Formula; Symmetry; Theory; Remark; Result; expt.
alpha-tin tungstate; -; DFT (r2SCAN); -; calculated lowest direct bandgap 1.57 eV; SnWO4 (β, cubic, P213): band gap = 2.6 eV
AlInSiO4; Pna2_1, no. 33; r²SCANh; -; calculated band-gap energy 3.14 eV; -
Mg2VN3; C2/m; evGW0; -; calculated band-gap energy 0.86 eV; -
YAgS2; Fd-3m, no. 227; DFT (r2SCAN); -; "theoretical density 5.00 g/cm³; energy relative to competing phases 44 meV/atom; atomization energy per atom 4.75 eV/atom"; -
KBr2Cl; P21/m; r²SCAN+rVV10; -; formation energy per atom -1.13 eV/atom; -
bromine pentafluoride; Cmc2_1, no. 36; r²SCAN+rVV10; -; "theoretical density 3.39 g/cm³; energy relative to competing phases 6 meV/atom; atomization energy per atom 2.02 eV/atom"; density = 3.09 g/cm³ (212 K)
TiAl3-type Ni3Ta; -; DFT (r2SCAN); -; r2SCAN resistivity of a square wire of width 8 nm at 300 K 19.6 μΩ-cm; -
Li3NaB4O8; P1, no. 1; HSE06, on the structure from r²SCAN, of the electrons alone, at long wavelengths; -; "HSE06 birefringence 0.137; HSE06 refractive index 1.527"; -
BiKO2; Cm, no. 8; DFT (r2SCAN); without LO-TO splitting; highest-frequency Γ mode without LO–TO splitting 427 cm^-1; -
HgLaO2F; Pnma, no. 62; hybrid DFT (HSE06); -; calculated lowest direct bandgap 4.17 eV; -
SrCs2Br4; I-42d, no. 122; r²SCAN, of the electrons alone; -; "birefringence δ 0.016; refractive index (RI) 1.726"; -
LiN; Pmmm, no. 47; DFT (r2SCAN); -; atomic volume 9.0 A^3/atom; -